First-principles data

[transition-state theory on HSE06-D3(BJ)//r2SCAN+rVV10] amorphous HfO2 slab terminated by 6.7 F per nm², reaction [C6H6N]H* + Ru(EtCp)2 → [C6H6N]Ru(EtCp)* + EtCpH (Ru(EtCp)2 = bis(ethylcyclopentadienyl)ruthenium) at a full inhibitor layer of aniline (bound by aniline → aniline*; 3.3 per nm²), less one molecule per cell,, 1.19 nm² periodic slab, gas held at 10 Pa (remark: not checked against measurements; one patch of a glass that a learned potential made; other bonds change too; the slab has a lower form; with estimated vibrations): Arrhenius-form activation energy for release of the gaseous product from the surface at 250 °C = 0.77 eV, decadic logarithm of the rate constant for release of the gaseous product from the surface in s⁻¹ at 250 °C = 10.8
[transition-state theory on r2SCAN+rVV10] amorphous SiO2 with 4.1 OH per nm², carrying the product of O-H* + CoCp2 → O-Co(C5H5)* + CpH, reaction Co(C5H5)* + H2 → CoH* + CpH, 1.45 nm² cell, gas at 10 Pa (remark: not checked against measurements; one patch of a glass that a learned potential made; the precursor's own reaction is doubtful; the slab has a lower form): Arrhenius-form activation energy for release of the gaseous product from the surface at 250 °C = 1.86 eV, log10(ν_des / s⁻¹) of the gaseous product at 250 °C = 18.6, decadic logarithm of the rate constant for release of the gaseous product from the surface in s⁻¹ at 250 °C = 0.6